Compound; Symmetry; System; Theory; Remark; Result
Ir; Fm-3m; in tension along [221], other stresses relaxed; r²SCAN; past the first instability in r2SCAN; "shortest Ir–Ir bond length at peak stress among bonds present in the unstrained crystal 2.68 Å; longest Ir–Ir bond length at peak stress (bonds as defined in the unstrained crystal) 2.99 Å"
low quartz (SiO₂); -; P(Si)-Hᵢ complex, charge -1, spin 1/2, about C1 symmetry, nucleus: P with 1 H at 1.44 Å and 4 O at 1.67 to 1.77 Å, part of the defect and with the most spin; DD-PBE0 on HSE06 geometries; this charge is never the stable one; Voronoi atomic spin population ρ 0.523 electrons
a-ZrO₂/a-Al₂O₃ interface with a nearby oxygen vacancy; -; 0.6 Å from interface 2 in a-ZrO₂, coordinated by 1 Al and 3 Zr, E_F at the a-ZrO₂ VBM, chemical potential referenced to O₂ molecules; HSE06; "one site in one model; a nearby site is lower; a lower state of another sort isn't counted; a lower structure may be missing; not checked against measurements"; formation energy (q = +2) -0.97 eV
CH₃CHC adspecies on the Si termination of C54 TiSi₂(111); -; -; RPBE//rev-vdW-DF2; the same calculation in rev-vdW-DF2 missed its lab check; formation energy ΔE_f with respect to gaseous CH₄ and H₂ 3.73 eV
interstitial H at the coincidence interface of C54 TiSi2(001) with bcc Ta(110); -; most stable interstitial site, one solute atom per 1.18 nm², matched at 6:15 surface cells, rotated by 10.7°, Ta strained by 1.6% and 0.2%, with a the shortest axis and c the longest; r²SCAN; "not checked against measurements; an idealized interface, with no sites tried inside the Ta"; energy change on segregation from an interstitial site in bulk TiSi₂ (negative if energetically favourable) -0.99 eV
Al; Fm3̄m; hydrogen interstitial at an intrinsic-type stacking fault with (111) fault plane; r²SCAN (VASP); -; "Q_Bader(H), lowest-energy fault site -1.2 e; d_min(H–Al) at the minimum-energy site in the fault 1.855 Å; Bader charge of H far from the fault -1.2 e; shortest nearest-neighbour distance d(H–Al) at a site remote from the fault 1.847 Å; V_rel (far from the fault) 4.0 Å^3"
TiAl thermal ALD (TiF₄ → Al(C₂H₅)₃) on Al-terminated gamma-TiAl(110); -; doses: 10 Pa for 2 s then 100 Pa for 10 s, with 5 s purges; a mean-field microkinetic model on optB88-vdW//rev-vdW-DF2 (worse than guessing on published processes); "this model missed its lab check; saturation is unsure, as dense layers rebuild the surface; no growth of TiAl, with solid TiC favoured; that may be false, as this functional puts deposition too far uphill; not yet steady"; "net areal density of Al atoms added per cycle at 100 °C 0.0051 atoms/nm²; net areal density of Ti atoms added per cycle at 100 °C 0.034 atoms/nm²"
NH₂ on amorphous Al₂O₃ (7.2 F per nm²); -; molecular adsorbate, areal density 0.90 nm⁻²; HSE06-D3//r²SCAN+rVV10; "not checked against measurements; one small patch, and a learned potential made the glass; the surface is metastable, as it has a lower form"; electronic adsorption energy ΔE_ads, exothermic negative -1.42 eV
IrAl; Pm3̄m; random substitution of aluminum by copper, mean over directions with stationary atoms, defect-to-lattice-site ratio 11.8:100, or 24% of the aluminum positions; PBEsol + Kubo-Greenwood; "not checked against measurements; spin-orbit coupling, which is left out, would probably raise it"; "ρ_res 47.2 uOhm cm; residual resistivity per unit defect concentration 4.0 μΩ cm per % of sites"
clean tungsten (110) surface; -; reaction SiH3(NSi2H6) → SiH3* + NSi2H6*, in-plane cell area 1.13 nm², pressure of the gas 10 Pa; transition-state theory on r²SCAN+rVV10; "this method missed its lab check on sticking probabilities; other bonds change too; the product can fall back, so it assumes a further step that takes 1 s; with estimated vibrations"; "base-10 logarithm of the per-site net rate in s⁻¹ at 150 °C, assuming no competing reactions -5.7; base-10 logarithm of the per-site net rate in s⁻¹ at 250 °C, assuming no competing reactions -4.6; base-10 logarithm of the per-site net rate in s⁻¹ at 350 °C, assuming no competing reactions -3.9; base-10 logarithm of the per-site net rate in s⁻¹ at 450 °C, assuming no competing reactions -3.4"
HfCuGe₂; P4/nmm; at the r2SCAN equilibrium geometry; r²SCAN + Boltzmann transport with a constant mean free path; this method missed its lab check; "weak-field ordinary Hall coefficient at 295 K with the magnetic field along the a axis 5.64 ×10⁻¹⁰ m³/C; ordinary part of the weak-field Hall coefficient at 295 K for H//c (R_H < 0 if electron-like) 2.13 ×10⁻¹⁰ m³/C; orientationally averaged weak-field ordinary Hall coefficient at 295 K 4.47 ×10⁻¹⁰ m³/C"
HfZrO₄; Pc; Si(Hf)-Hᵢ complex, chemically ordered alloy, most stable configuration at every charge state; HSE06; not checked against measurements; "(−1/+1) CTL above the VBM 3.64 eV; ∂(ε(+1/-1) − E_VBM)/∂P 27 meV/GPa; pressure coefficient of the depth of the (+1/-1) charge transition level below the conduction band edge -16 meV/GPa"
TiN; Fm3̄m; freestanding 0.64-nm-thick (100)-oriented thin film, slab of 3 atomic layers, ordered H adlayer (5.6 atoms/nm²) on the top surface; RPBE on rescaled r²SCAN geometries; not checked against measurements; hydrogen adsorption energy ΔE_ads per adatom (referenced to ½ H₂, negative if favorable, without zero-point correction) 0.57 eV
gaseous TaCl3Br⁺; -; singlet, cation of: bromotrichlorotantalum; ωB97X-D3(BJ); -; "Hirshfeld partial charge on tantalum 0.71 e; Hirshfeld atomic charge of each Cl 0.06 e; Hirshfeld partial charge on bromine 0.12 e"
diamond-cubic Ge; -; Cr(Ge) center, M_tot = 3 μ_B at q = -1, M_tot = 4 μ_B at q = -2; HSE06; "this level is far from its measurements; such values missed their lab check"; "structural relaxation energy of the q = -1 state from the atomic positions of the q = -2 state 0.12 eV; S_HR in charge state -1, from the geometry of charge state -2 12; effective phonon energy at charge -1, -1/-2 configuration coordinate 10 meV; structural relaxation energy of the q = -2 state from the atomic positions of the q = -1 state 0.09 eV; S_HR in charge state -2, from the geometry of charge state -1 11; effective phonon energy at charge -2, -1/-2 configuration coordinate 8 meV"
MgCo₆Ge₆; P6/mmm; at the r2SCAN equilibrium geometry; PBEsol + Boltzmann transport with a constant mean free path; not checked against measurements; "[ρ(B) − ρ(0)]/ρ(0) (orbital, B ⊥ J, mean of three axes, Bλ = 100 T nm) 2.5 %; [ρ(B) − ρ(0)]/ρ(0) (orbital, B ⊥ J, mean of three axes, Bλ = 1000 T nm) 38 %; three-axis-averaged longitudinal orbital magnetoresistance at Bλ = 100 T·nm 1.6 %; three-axis-averaged longitudinal orbital magnetoresistance at Bλ = 1000 T·nm 20 %"
amorphous In-Zn-O with In:Zn = 1:5; -; "In atom (bonded to 5 O; 2.60 Å from the defect) at interstitial H (charge -1; as a hydroxyl; nearest metals Zn at 2.4 Å, Zn at 2.5 Å, In at 2.6 Å, Zn at 2.7 Å and In at 2.9 Å)"; r²SCAN; "not checked against measurements; a learned potential made the glass; it may ionize in a larger cell; metals trap two of the electrons, and in HSE06 such forms are almost never as stable as charge +1; without the cell's charged background, about 0.2 eV higher per unit of positive charge; with the core hole its sign may differ"; "initial-state chemical shift of the In 1s binding energy from its mean in the defect-free film -0.04 eV; initial-state chemical shift of the In 1s XPS binding energy from the same atom's defect-free value -0.18 eV"
Hf(NMe2)4 adsorbed on bare monoclinic HfO2(001); -; molecular adsorbate, areal density 0.95 nm⁻²; r²SCAN+rVV10; "partly dissociated, with a bond stretched by over 18%; the clean slab may have lower forms"; "net Bader charge of the adsorbate 0.17 e; adsorption-induced change in vacuum level, ΔE_vac -1.02 eV"
BH₃(a) → BH₂(a) + H(a) on the Mo(110) surface with a preadsorbed chlorine density of 5.3 atoms/nm²; -; supercell area of 1.12 nm²; harmonic transition-state theory on optB88-vdW//rev-vdW-DF2; "the same calculation in rev-vdW-DF2 missed its lab check on clean surfaces' barriers; any barrier to entering the layer is left out"; decadic logarithm of the reactive sticking coefficient at 300 °C in the absence of blocking by the layer 0.0
wurtzite AlN alloyed with B at 25% of cation sites, where B-containing and B-free basal cation planes alternate; -; lowest unconstrained ferroelectric switching pathway identified for 48 f.u., Al₃₆B₁₂N₄₈ supercell, zero external stress; HSE06 on r²SCAN+rVV10 geometries; not checked against measurements; ferroelectric switching energy barrier 69.0 meV per formula unit
gas-phase dissociative electron attachment e⁻ + ZnEt(nBu) → ZnEt⁻ + nBu; -; -; B2GP-PLYP-D3(BJ)//ωB97X-D3(BJ); not checked against measurements; thermodynamic energy threshold E_thr at 0 K 2.09 eV
aqueous cleavage of the Si-Si bond of Si(SiH3)(PH2)(OH)-SiH3 (a cluster model of silicon with phosphorus) by F⁻; -; with 3 extra explicit water molecules and 1 M etchant, via an associative route; ωB97M-V/SMD//B3LYP-D4; "this method missed its lab check; the change with temperature is unreliable"; "overall free-energy barrier ΔG‡ (80 °C, largest climb from the reactants or any earlier minimum) 76.0 kJ mol⁻¹; log10(k_Eyring/s⁻¹) per bond at 80 °C with 1 mol/L etchant 1.6"
Ca-substituted perovskite BaTiO₃ (4 Ca on Ba sites per 8 formula units); -; orthorhombic Pmm2, single special quasirandom structure, stress-free, pseudocubic axes a ≤ b ≤ c; GGA-PBEsol; "not checked against measurements; the perovskite cell's tilts and polarity may come from its cation order"; mean octahedron–anion–octahedron bond angle 163.5 deg
one potassium atom on free-standing monolayer 1H-WSe₂ with one tungsten vacancy; -; -; RPBE on r²SCAN+rVV10 geometries; the same calculation in r2SCAN+rVV10 missed its lab check; "binding energy at the most stable site, relative to the free atom (positive = bound) 2.18 eV; transition-state energy for penetration relative to the free atom 0.75 eV; energy of the lowest-energy site referenced to the adatom on the pristine sheet -1.71 eV; E_TS for penetration vs. adatom on the pristine sheet 1.21 eV"